First-principles data

At the r2SCAN+rVV10 level, the (100) facet of AuCu2Zn in I-4m2 (3.8 Å thick film) shows a work function φ of 4.70 eV.

At the r2SCAN+SOC level, the (11-20) surface of ZrNb3C3 in R3m (4.7 Å film) shows a work function φ of 3.40 eV.